DFT results

[revPBE+D3(BJ)] cadmium telluride: calculated electronic band gap = 0.9 eV; vs measured: band gap = 1.5 eV (sphalerite, at Γ)
[PBE0@PBE] zinc-blende InP (space group F-43m), -1% biaxial strain in the (110) plane: calculated electronic band gap = 2.0 eV; vs measured: unstrained InP (sphalerite, F-43m): band gap = 1.35 eV (at Γ)
[rSCAN] CaZn2P2 (space group P-3m1), at 5 GPa: calculated electronic band gap = 1.0 eV
[mBJ] K3AuO (space group Pm-3m), -1.5% biaxial strain in the (001) plane: calculated electronic band gap = 1.7 eV